We ran PBE+D3(BJ) on a 2D sheet of monoclinic MoReS4 in Pm (layer count 1) and found that its cleavage energy Ecl is 0.58 J m⁻².
We ran PBE+D3(BJ) on a 2D sheet of rhombohedral AuGaS2 in R3m (N = 2 layers) and found that its cleavage energy Ecl is 0.49 J m⁻².
We ran vdW-DF2 on a 2D sheet of orthorhombic WMoTe4 in Pmma (layer count 1) and found that its cleavage energy Ecl is 0.26 J m⁻².
We ran r²SCAN+D3(BJ) on a sheet of Sn2SSe3 in Pc (1 layer) and found that its cleavage energy Ecl is 0.29 J m⁻².
When a 2D sheet of orthorhombic SnO (tin(II) oxide) in Pmn21 (N = 3 layers) is calculated with rev-vdW-DF2, the cleavage energy Ecl is 0.31 J m⁻².
When a 2D sheet of rhombohedral CdCl2 (cadmium dichloride) in R-3m (layer count 1) is calculated with r²SCAN+D4, the cleavage energy Ecl is 0.16 J m⁻².
We ran PET-OMat-S+D3(BJ) (machine-learned potential) on a 2D sheet of hexagonal GaSe (gallium monoselenide) in P-6m2 (N = 4 layers) and found that its cleavage energy Ecl is 0.32 J m⁻².
When a 2D sheet of β-gallium monosulfide (N = 4 layers) is calculated with LDA, the cleavage energy Ecl is 0.17 J m⁻².
When a 2D sheet of monoclinic HfTiSe2Te2 in Pm (layer count 1) is calculated with r²SCAN+D3(BJ), the cleavage energy Ecl is 0.37 J m⁻².
When a 2D sheet of beta-plumbous oxide (N = 2 layers) is calculated with MACE-MPA-0+D3(BJ) (machine-learned potential), the cleavage energy Ecl is 0.47 J m⁻².
When a 2D sheet of monoclinic WMoS2Se2 in Cm (N = 2 layers) is calculated with PET-MAD-S 1.6+D3(BJ) (machine-learned potential), the cleavage energy Ecl is 0.47 J m⁻².
When a 2D sheet of rhombohedral BiAsSeTe2 in R3m (N = 3 layers) is calculated with PET-OMAD-S+D3(BJ) (machine-learned potential), the cleavage energy Ecl is 0.78 J m⁻².